Computed values

formula & symmetry & system & theory & result & expt. \\
\hline
hexagonal Al$_{2}$CO & P$\bar{6}$m2 & - & DFT (PBE) & theoretical lowest direct bandgap 2.003 eV & - \\
PdSe2 & Pa-3 & neutral Se vacancy, 24-atom cell, Se-rich & PET-MAD-S 1.6 (machine-learned potential) & formation enthalpy 1.20 eV & - \\
rock-salt AlP & Fm-3m & - & DFT (PBE) & bulk modulus B 102 GPa & AlP (F-43m): bulk modulus = 95 GPa \\
monoclinic In$_{5}$N$_{2}$P$_{3}$ & Cm & Ru at the In position (site 4 of 5), sublattice concentration 1/15 & r2SCAN meta-GGA & substitution energy E$_{sub}$ 0.34 eV & - \\